Simulation summary

With r²SCAN+rVV10, we obtain for monoclinic Sr<sub>3</sub>Ca<sub>3</sub>Pb<sub>8</sub>S<sub>14</sub> [Pm] a net moment of 0.00 μB per atom.